Calculated properties

We ran r2SCAN on Y6P5F (space group C2/m, #12) and found that its unscreened Drude plasma energy is 3.59 eV, its energy of the lowest plasmon mode is 16.09 eV, its percentage of solar radiation absorbed by an opaque slab is 63 %, its daylight transmittance of a 10 nm film is 53 %, its bandwidth of hyperbolic dispersion is 0.00 eV and its average interband contribution to Im(ε) in the 800–2500 nm range is 5.3. When Rh2TaGa (space group I4/mmm, #139) is calculated with r2SCAN, the unscreened Drude plasma energy is 3.09 eV, the unscreened plasma energy (minimum over polarisation directions) is 1.96 eV, the energy of the lowest plasmon mode is 17.70 eV, the percentage of solar radiation absorbed by an opaque slab is 47 %, the daylight transmittance of a 10 nm film is 18 % and the bandwidth of hyperbolic dispersion is 0.00 eV.